With r2SCAN+rVV10, we obtain for the ligand transfer Cl* + Ga(CH3)3 → CH3* + GaCl(CH3)2, which hands CH3 to a top Ni atom (originally bonded to 5 Cl) on NiCl2(10-14) (1.44 nm² cell) (remark: the saddle may be that of another motion) a QTAIM charge of the reacting Cl atom in the transition state of -0.59 e, a QTAIM charge of the reacting Ga atom in the transition state of 1.35 e and a QTAIM charge of the reacting C atom in the transition state of -0.27 e.